Calculated properties

Compound; Space group; Case; experiment; Theory; Result
CaPtCu4; P-6m2; (11-20) surface; -; r2SCAN; electron work function 3.90 eV
Pt8Ag14F; P2/m; -; -; r2SCAN; "modulus of elasticity in shear 38 GPa; tensile modulus 104 GPa"
Sb2O5; Pnma; -; Sb2O5 (C2/c): density = 6.7 g/cm³, cohesive energy = 4.2 eV per atom; r2SCAN; "theoretical density 6.57 g cm⁻³; energy above the lowest-energy combination of other phases 17 meV atom⁻¹; cohesive energy 4.15 eV atom⁻¹"
CdY2Se4; Pnma; neutral selenium vacancy, Se-rich limit; -; r2SCAN+rVV10; ΔE_f 3.38 eV
Ba2SiTe4; P21/m; -; -; r2SCAN+rVV10; calculated energy band gap 1.42 eV
BaTiNb2Ge2Sb2; Fmmm; -; -; r2SCAN+rVV10; magnetization M 0.00 μB per atom
Mo3TiC4; R3m; -; -; r2SCAN; magnetization M 0.00 μB per atom
Ag3VS4; P-43m; -; -; HSE06; calculated energy band gap 1.75 eV
RhEuAsF; P4/nmm; (0 0 1) surface, alternative termination; -; r2SCAN; E_surf 1.16 J/m^2
SnSrTe2; Fd-3m; (2 1 0) surface; -; r2SCAN; E_surf 0.33 J/m^2
Ac2Ti3O9; P-3m1; (10-12) surface; -; r2SCAN; E_surf 1.14 J/m^2
Ba4AgTa3O12; R-3; -; -; r2SCAN; incompressibility 131 GPa